First-principles data

Task: estimate the PBE0-D3(BJ) result for the gas-phase reaction Ru(CO)4(NCMe) → Ru(CO)4 + MeCN (NCMe: acetonitrile).
Answer: length of the Ru-N bond to the dissociating ligand before dissociation 2.074 angstrom, sum of Wiberg-Mayer bond orders to the leaving ligand 0.37, reciprocal of the compliance constant of the bond that breaks 159 N/m, Bader charge of the leaving ligand in the reactant 0.03 e and vertical electronic dissociation energy (unrelaxed fragments) 161 kJ/mol